DFT results

| Compound | Case | Method | Remark | +1/-1 CTL relative to the GaAs VBM [eV] | CTL (+1/-1) depth below the GaAs CBM [eV] | (+1/-1) charge transition level above the VBM of amorphous HfO2 [eV] | Depth of the (+1/-1) defect level below the conduction band edge of amorphous HfO2 [eV] |
|---|---|---|---|---|---|---|---|
| single As vacancy near where HfO2 meets the Ga-terminated (001) face of GaAs | at 7.6 Å into GaAs off interface 1, the cation-terminated GaAs (001) upper face bordering HfO2, with bonds to 4 Ga | HSE | one site in one model; this method missed its lab check | 0.60 | 0.65 | 2.75 | 2.80 |